With GFN1-xTB (tight binding), we obtain for β-silicon nitride [P6₃/m] a ΔE (vs. I4̄3d phase) of -105.7 meV atom⁻¹.